Computed values

LiBaV2Si4O12 (space group P21/m); r2SCAN+U; volume: 11.3 Å³ per atom
monoclinic GaSc₂Si (space group P2₁/m, no. 11); DFT (r2SCAN); volume: 19.0 Å³ per atom
tetragonal Ir₃Os₃SrBa₂B₆ (space group I4̄m2, no. 119); DFT (r2SCAN); volume: 17.7 Å³ per atom
tetragonal PdMgAs (space group I4/mmm, no. 139); DFT-PBEsol; volume: 17.4 Å³ per atom